{"compound": "ordered Hf₀.₅Zr₀.₅Si", "system": "thin film exposing the (100) face, thickness ≈ 11 Å, indices referred to the ordered cell, Sc substituted for the outermost Zr", "method": "DFT (PBE)", "average nearest-neighbor distance [angstrom]": 2.608, "thickness t measured between outermost atomic centres [angstrom]": 9.104, "nearest-neighbor distance between a substituted site and the rest of the film [angstrom]": 2.630}
{"compound": "ordered AlP₀.₂As₀.₈(100) surface", "space_group": "#44", "system": "6.0 Å thick layer", "method": "HSE06@PBE", "theoretical band gap [eV]": 0.9}
{"compound": "SrCd", "space_group": "Pm-3m", "method": "RPBE", "average DOS within approximately ±0.4 eV of the Fermi level [states/eV per atom]": 0.681}
{"compound": "ordered Al₀.₃In₀.₅Ga₀.₂As₀.₄Sb₀.₆", "space_group": "#6", "method": "DFT (r2SCAN)", "average volume per atom [A^3/atom]": 29}
{"compound": "Ta₄NbMoC₆ (tantalum niobium molybdenum carbide)", "space_group": "#8", "method": "DFT (r2SCAN)", "remark": "doubtful: the cell and its end members may not have kept one structure", "alloy formation enthalpy from the C2/m parent compounds Ta₂MoC₃ and Ta₂NbC₃ [meV per atom]": -3.563}
{"compound": "BeCo₂Si (beryllium cobalt silicide)", "space_group": "#225", "system": "neutral point defect Co_Be, 32 atoms per supercell, pure elements as reference", "method": "DFT (PBEsol)", "E_f [eV]": 1.9}
{"compound": "B₂Te₅(100) surface", "space_group": "#87", "system": "11.5 Å thick layer", "method": "PBEsol+D3(BJ)", "theoretical direct band gap [eV]": 0.649}
{"compound": "PbSiC2", "space_group": "R3m", "system": "(11-20) surface, 3.4 Å film", "method": "PBEsol+D3(BJ)", "ionization potential [eV]": 4.9}